First-principles data

We ran vdW-DF3-opt1 on a rhombohedral YScAl2N4(11-20) slab (R3m, rhombohedral) (6.2-Å-thick slab) (remark: doubtful: it includes the strain energy of another functional's geometry) and found that its surface energy is 2.28 J/m².

When a monoclinic LaRuSi2(010) slab (P2_1/m, monoclinic) (10.2-Å-thick slab) is calculated with vdW-DF2 (remark: doubtful: it includes the strain energy of another functional's geometry), the surface energy is 1.01 J/m².

We ran r2SCAN+SOC on a tetragonal SrCa2Zn2(100) slab (I4/mmm, tetragonal) (7.4-Å-thick slab) (remark: doubtful: it includes the strain energy of another functional's geometry) and found that its surface energy is 0.50 J/m².

We ran HSE06 on a rhombohedral Y4PtZn2Al(11-20) slab (R-3m, rhombohedral) (12.4-Å-thick slab) (remark: doubtful: it includes the strain energy of another functional's geometry) and found that its surface energy is 1.12 J/m².

We ran PET-OMat-S (machine-learned potential) on a cubic Cs2UBr6(111) slab (Fm-3m, cubic) (6.4-Å-thick slab) and found that its surface energy is 0.03 J/m².

When a hexagonal Au7Cu2(10-10) slab (P-62m, hexagonal) (6.7-Å-thick slab) is calculated with r2SCAN+D3(BJ), the surface energy is 1.55 J/m².

We ran LDA on the (001) surface of AgInSn3 (C2/m) (17.4 Å film) (remark: doubtful: it includes the strain energy of another functional's geometry) and found that its surface energy is 0.62 J/m².

We ran PBEsol on a hexagonal HfTiPd4Al2(11-20) slab (P-6m2, hexagonal) (6.3-Å-thick slab) and found that its surface energy is 1.95 J/m².

When the (100) surface of BaAg2SiS2Te2 (C2) (10.7 Å film) is calculated with HSE06, the surface energy is 0.16 J/m².

We ran HISS+SOC on a hexagonal Sr3NBi(11-20) slab (P6_3/mmc, hexagonal) (14.5-Å-thick slab) (remark: doubtful: it includes the strain energy of another functional's geometry) and found that its surface energy is 0.68 J/m².

When an orthorhombic CaPbO3(001) slab (8.5-Å-thick slab) is calculated with PBEsol, the surface energy is 1.00 J/m².

We ran PET-OMat-S (machine-learned potential) on the (101) surface of Ti3Ir2Pd (P4/mmm) (11.1 Å film) and found that its surface energy is 2.11 J/m².